{"compound": "Ta(NtBu)(NEt2)3 adsorbed on W(110), with half a layer of O in threefold hollows (2×1)", "system": "coverage 0.59 per nm², intact", "method": "r2SCAN+rVV10", "length of the shortest adsorbate-to-surface N-W bond [Å]": 2.38, "length of the shortest adsorbate-to-surface Ta-O bond [Å]": 2.34, "length of the shortest adsorbate-to-surface H-W bond [Å]": 2.21, "largest Ta-N bond length change upon adsorption [Å]": 0.219, "largest C-N bond length change upon adsorption [Å]": 0.040, "largest C-C bond length change upon adsorption [Å]": -0.021}